Calculated properties

tetragonal C1 Mo1 Ti1 (100) in I4̄m2, No. 119 (6.3 Å thick film) was studied in PBEsol, where its work function equals 4.05 eV.